Calculated properties

DFT (r2SCAN) run on MnFeS3 (P21/m) finished: density of electronic states g(E) within roughly 0.2 eV on either side of the Fermi level = 0.268 states/eV per atom, spin polarisation of the electronic states near the Fermi level = 29.08 %, maximum site-projected spin moment = 3.451 μ_B
DFT (LDA) run on PdCuAl2 (Fm-3m), (1 1 0) face, 12.7 Å thick finished: work function = 4.92 eV
r2SCAN+D3(BJ) run on NaCuF3 (Pnma), (100) surface, 5.6 Å film finished: maximum site-projected spin moment = 0.771 μ_B
SOGGA run on RuRh2Pt (I-4m2), neutral Pt_Rh center (site 1 of 2), 32-atom host supercell finished: density of electronic states g(E) within roughly 0.4 eV on either side of the Fermi level = 1.243 states/eV per atom
DFT (r2SCAN) run on D019 Ti3In (P63/mmc), Ta_Ti center, 1/18 substitution finished: density of electronic states g(E) within roughly 0.4 eV on either side of the Fermi level = 1.056 states/eV per atom
hybrid DFT (HSE06) run on Li17CoO18 (C2), middle pair (remark: doubtful: two programs disagree under PBEsol) finished: energy change ΔE on forming the pair from isolated defects = -2.892 eV
DFT (r2SCAN) run on Ge3Si (Pmm2), (0 1 0) face, H-terminated 6.5 Å slab finished: CBM depth below vacuum = 3.52 eV
r2SCAN+D4 run on Ag2O3 (Fdd2), (1 1 0) face, 16.2 Å thick finished: ionization energy = 6.34 eV
OFR2 run on LaNiRhSn2 (P4/nmm) finished: density of electronic states g(E) within roughly 0.2 eV on either side of the Fermi level = 0.523 states/eV per atom
N12 run on Au4Al (P213) (remark: doubtful: it includes the strain energy of another functional's geometry) finished: enthalpy of formation = -0.19 eV atom⁻¹
SevenNet-0+D3(BJ) (machine-learned potential) run on NbV3O10 (P1) finished: transverse acoustic velocity vT in polycrystalline form = 3.300 km/s, Debye temperature derived from elastic moduli = 493.8 K
WC run on CaMg3O4 (Cmmm), Bi_Ca center, 1/6 substitution finished: net spin magnetisation per cell = 1 μ_B, maximum site-projected spin moment = 0.339 μ_B
hybrid DFT (HSE06) run on AsSeCl, neutral As_Se center in a sheet, 36-atom host supercell (remark: doubtful) finished: net spin magnetisation per cell = 1 μ_B
DFT-PBEsol run on ZrIn3 (I4/mmm), neutral V_Zr center, 36-atom host supercell finished: density of electronic states g(E) within roughly 0.4 eV on either side of the Fermi level = 0.411 states/eV per atom
SevenNet-0 (machine-learned potential) run on SrCuO4 (P-1) finished: volume per atom = 13.7 Å³/atom
DFT (r2SCAN) run on Cd5Se4Te (I-4), (1 0 0) face, 19.5 Å thick finished: CBM depth below vacuum = 4.83 eV
DFT (r2SCAN) run on Au5Ag4In2 (Pbam), neutral V_Au center (next to 8 Ag and 4 Au), 44-atom host supercell finished: density of electronic states g(E) within roughly 0.4 eV on either side of the Fermi level = 0.280 states/eV per atom
DFT (LDA) run on MgNi5, (010) film, about 11 Å thick, with Au for the outermost Ni finished: magnetic moment per atom = 0.15 μ_B/atom
hybrid DFT (HSE06) run on V5Se4 (I4/m), (1 0 1) face, 12.3 Å thick finished: calculated Eg = 0.00 eV
MVS run on CdBr2 (R-3m) finished: calculated minimum direct band gap = 4.284 eV
DFT-PBEsol run on Cs2MoBr6 (Fm-3m) finished: density of electronic states g(E) within roughly 0.4 eV on either side of the Fermi level = 0.416 states/eV per atom, spin polarisation of the electronic states near the Fermi level = 99.40 %, maximum site-projected spin moment = 1.525 μ_B
DFT (r2SCAN) run on TiNi4Cu3 (I4/mmm), (1 0 0) face, 5.5 Å thick finished: work function = 4.64 eV
DFT (r2SCAN) run on In3Al2AsSb4 (I-4m2), (1 0 0) face, 6.7 Å thick finished: surface formation energy = 0.54 J m⁻²
optB88-vdW run on Pt2Au (I4/mmm) finished: calculated Eg = 0.00 eV
DFT (r2SCAN) run on orthorhombic BiMnO3, (1 0 0) face, 8.4 Å thick finished: surface formation energy = 0.68 J m⁻²
DFT (r2SCAN) run on Cd4HgS4Se (P1), Bi_S center (site 4 of 4), 1/12 substitution finished: energy of substitution = 2.49 eV
PET-OMat-S (machine-learned potential) run on Mn2AuS4 (Fd-3m), neutral Au_S center, relative to the pure elements, supercell of 28 atoms finished: E_f = 1.82 eV
hybrid DFT (HSE06) run on Rh4Zn2SnSi (P4/mmm), Sb_Sn center, 1/4 substitution finished: density of electronic states g(E) within roughly 0.4 eV on either side of the Fermi level = 0.247 states/eV per atom
r2SCAN+rVV10 run on Ti5Pt3Ni2Ge5 (C2), neutral V_Ge center (site 3 of 3), relative to the pure elements, supercell of 30 atoms (remark: doubtful: it includes the strain energy of another functional's geometry) finished: E_f = 4.65 eV
mBEEF run on hexagonal thallium(I) orthoborate (P6₃/m, no. 176), substitutional Zn impurity at the B site, 1 of 4 replaced (remark: doubtful: it includes the strain energy of another functional's geometry) finished: energy of substitution = 4.40 eV
N12 run on In2TeSe (P-6m2), Ga_In center (next to 1 In and 3 Te), 1/16 substitution (remark: doubtful: it includes the strain energy of another functional's geometry) finished: energy of substitution = -0.17 eV
hybrid DFT (HSE06) run on Sn5SSe4 (I4/mmm) (remark: doubtful: the gap is so narrow that the bands may be crossed or inverted) finished: calculated Eg = 0.03 eV